First-principles data

Formula  Space group  Case  Method  Remark  Result
RbBiTe2  R-3m  -  r2SCANh  -  computed band gap 1.74 eV
HfGeO4  I41/a  -  HSE06  -  computed least direct gap 6.31 eV; computed band gap with spin-orbit coupling 6.16 eV
(013) Sc7Ir2S2 surface  Imm2  -  r2SCAN  -  surface energy 1.12 J/m2
Pd8RhSe15  P1  -  r2SCAN+rVV10  -  net moment 0.00 μB/atom
GdBiS3  R3c  -  r2SCAN  the magnetic order is undecided  largest atomic moment 6.96 μB; magnetisation 0.00 T; lead of parallel spins over the best other order 0.0 meV per magnetic atom
Sr7CaMn4Fe4O24  R3m  neutral O monovacancy  r2SCAN+U  -  change of the net moment by a vacancy 0.87 μB
BaAl4O7  Pnma  interstitial Cl  r2SCAN, against HSE06's band edges  -  defect's donor level, below the conduction-band bottom 3.78 eV; defect's acceptor level, above the valence-band top 2.25 eV; defect's deepest level, from the nearer band edge 2.25 eV
Ca2MoO4  Pbca  -  r2SCAN+U  -  shear modulus 58 GPa; Young's modulus 154 GPa
Sc3Ge2  P4/mbm  -  r2SCAN  -  elongation of the equilibrium shape 1.05; flatness of the equilibrium shape 1; share of the equilibrium shape on its main form of face 38 %; mean surface energy of the equilibrium shape 1.337 J/m²; formation energy of a 5 nm particle -0.631 eV per atom; sphericity of the equilibrium shape 0.96
SmCuP2  I4/mmm  -  r2SCAN  -  energy of formation -0.98 eV/atom
(100) SrCa3Hf4O12 surface  Pm  slab: large  the study of adsorption in HSE06+D4 (starting from r2SCAN's structures)  on one of two sides that nearly tie  adsorption energy of F by HSE06+D4 0.611 eV
ZnZrNb2O8  C2/c  -  r2SCAN+rVV10  -  bulk modulus 153 GPa